compound; case; method; remark; minority-minus-majority spin splitting of the valence band maximum (VBM) [eV]; minority-spin CBM minus majority-spin CBM [eV]
SrTiO3 in the cubic Pm-3m structure with 12.5% of the Ti atoms replaced by Ta (2.1×10²¹ cm⁻³); without spin-orbit coupling, periodic arrangement of neutral dopant atoms, undoped bulk r2SCAN cell dimensions; HSE06 on r2SCAN geometries; "not checked against measurements; forms that distort the whole host were lower; unreliable, as the coarse k-mesh may polarize the carriers falsely"; -0.009; 0.054